Crystal & Case & Method & Largest C-Co-vtms angle [degrees] & N-Co-vtms angle [degrees] \\
\hline
gaseous Co(vtms)(CO)2(NO) & name: dicarbonyl(nitrosyl)(vinyltrimethylsilane)cobalt & ωB97X-D3(BJ) & 105 & 116 \\